Simulation summary

CuMnGaSe₃ (space group P1, No. 1) | DFT (r2SCAN) | largest spin moment on one atom 4.333 μB
Zr₄GaSi (space group I422, No. 97), neutral silicon monovacancy, 24-site supercell, all Δμ = 0 relative to the elemental phases | DFT (LDA) (remark: doubtful: it includes the strain energy of another functional's geometry) | formation energy 3.85 eV
Al₂MoO₆(0 0 1) surface (space group P4₂/mnm, No. 136), 8.6 Å thick film | DFT-PBEsol | surface energy 1.40 J/m²
ordered Zn₀.₆₂₅Cd₀.₃₇₅S (space group Cm, No. 8) | Stillinger-Weber (force field) | volume 21.6 Å³ per atom
In4GaAlN6 (space group P3), neutral O interstitial, 36-atom cell, from the pure elements | DFT (r2SCAN) | formation energy 0.42 eV
Co3Al2Si (space group P4/mmm), (110) surface, 7.9 Å film | hybrid DFT (HSE06) | density of states within about 0.2 eV of the Fermi level 0.245 states/eV per atom | spin polarisation near the Fermi level 38.59 % | largest spin moment on one atom 1.731 μB
LaNiSiN (space group P4/nmm, No. 129), neutral silicon-on-nickel antisite defect, 32-atom host supercell | PBEsol+DMFT | largest lasting moment of a d shell in the paramagnet 0.049 μB | largest instantaneous moment of a d shell 0.986 μB
V2WSi6 (space group C222), (001) surface, 19.1 Å film | DFT-PBEsol | calculated band gap 0.00 eV
LiCaGaF₆(11-20) surface (space group P312, No. 149), 5.1 Å thick film | r2SCAN-L | electron affinity 2.59 eV
4H-silver monoiodide (space group P6₃mc, No. 186), 2D sheet, 2L | PET-OMat-S+D3(BJ) (machine-learned potential) | cleavage energy 0.28 J/m²
CuZn3InS5 (space group P1), Cl substituting for S (site 2 of 10), 10% Cl | r2SCAN+D3(BJ)-ATM (remark: doubtful: the moment doesn't fit the electron count, so bands are partly filled on this k-mesh) | net spin moment of the cell 0.889 μB | largest spin moment on one atom 0.221 μB
TiMnO₄ (space group P2/c, No. 13) | DFT-PBEsol (remark: not the ground state) | mean electron effective mass 0.89 electron masses